formula & space group & system & method & remark & result \\
\hline
Y₂RhSn & P2₁/m, No. 11 & - & DFT (LDA) & doubtful: it includes the strain energy of another functional's geometry & energy of formation -0.80 eV/atom \\
MgPdGa & P-6m2, No. 187 & - & optB88-vdW & doubtful & density of states within about 0.4 eV of the Fermi level 0.327 states/eV per atom \\
Ru₂AlSi(110) surface & P4/mmm, No. 123 & 8.3 Å film & DFT-HSE06 & - & calculated band gap 0.00 eV \\
TaPd₆Al & P4/mmm, No. 123 & neutral vacant tantalum site, 32-atom cell & DFT-HSE06 & - & density of states within about 0.4 eV of the Fermi level 0.404 states/eV per atom \\
Hg₂ZnO₃ & Cmc2₁, No. 36 & - & DFT-r2SCAN & - & lattice constant a 10.63 Å; lattice constant b 6.261 Å; lattice constant c 5.544 Å; density 9.263 g/cm³; mean distance to the nearest neighbour 2.046 Å; shortest distance between two atoms 1.949 Å \\
Ni₂Cu₄Al₉ & P-3m1, No. 164 & neutral aluminum antisite on the copper site (next to 8 Al and 3 Cu), 45-atom cell & OFR2 & - & density of states within about 0.4 eV of the Fermi level 0.273 states/eV per atom \\
Mg₃Ir₂CuIn₃(10-10) surface & P-62m, No. 189 & 6.6 Å film & vdW-DF-cx & doubtful: it includes the strain energy of another functional's geometry & surface energy 1.60 J/m2 \\
BaSrNCl(11-20) surface & R3m, No. 160 & 3.9 Å film & DFT-HSE06 & - & calculated smallest direct gap 1.743 eV \\
ZrAgZn₂(110) surface & Fm-3m, No. 225 & 9.0 Å film & DFT-HSE06 & - & work function 4.24 eV \\
IrPt2PdSi4 & Pm & - & DFT (LDA) & doubtful: it includes the strain energy of another functional's geometry & energy of formation -0.70 eV/atom \\
V₂Pt₉Au & P4/mmm, No. 123 & neutral gold antisite on the vanadium site, 24-atom cell & v2-sregTM & - & density of states within about 0.4 eV of the Fermi level 0.963 states/eV per atom; spin polarisation near the Fermi level 4.07 %; net spin moment of the cell 0.395 μB; largest spin moment on one atom 0.343 μB \\
Zr₈N₇ & C2/m, No. 12 & - & BLYP & - & density of states within about 0.4 eV of the Fermi level 0.332 states/eV per atom \\
AlGaSiO5 & Cmc21 & - & BEEF-vdW & - & mean electron mass 0.43 m_e \\
HfTa2C2 & Immm & neutral C interstitial, 35-atom cell & DFT-r2SCAN & - & density of states within about 0.4 eV of the Fermi level 0.305 states/eV per atom \\
Au₆AgIn₃(010) surface & P2₁/m, No. 11 & 4.6 Å film & DFT-HSE06 & - & density of states within about 0.2 eV of the Fermi level 0.261 states/eV per atom \\
GaBPAs & R3m & under -1.2% of biaxial strain in the (0001) plane (on the ordered crystal's own axes) & DFT (LDA) & - & calculated widest gap near the Fermi level 0.495 eV; calculated gap between filled and empty levels 0.495 eV \\
CuAuSn(100) surface & I4/mmm, No. 139 & 4.1 Å film & DFT-r2SCAN & - & mean distance to the nearest neighbour 2.591 Å; distance between the film's outermost nuclei 2.688 Å; shortest distance between two atoms 2.553 Å \\
CsYHgSe₃(110) surface & Cmcm, No. 63 & 12.2 Å film & DFT-PBEsol & - & ionization energy 5.25 eV \\
ZrNi₄In & F-43m, No. 216 & palladium-on-nickel substitution, 1 in 16 & DFT-r2SCAN & - & substitution energy -0.11 eV \\
YZnGa3 & I4mm & (100) surface, 12.5 Å film & r²SCAN+SOC & - & surface energy 0.80 J/m2 \\
TiNb & Pm-3m & - & OFR2 & doubtful: it includes the strain energy of another functional's geometry & energy of formation 0.09 eV/atom \\
Y₂PdAu₃Zn₁₀ & Cm, No. 8 & - & DFT-PBEsol & - & mean distance from Au to its 7 nearest neighbours 2.636 Å; mean distance from Pd to its 7 nearest neighbours 2.565 Å \\
In₅N₂AsSb₂ & Cm, No. 8 & - & DFT-r2SCAN & - & energy of formation -0.02 eV/atom \\
TiMoAl4 & - & (001) film, about 12 Å thick ({001} on the underlying tetragonal axes), with Ni for the outermost Ti & DFT-HSE06 & - & calculated band gap 0.00 eV \\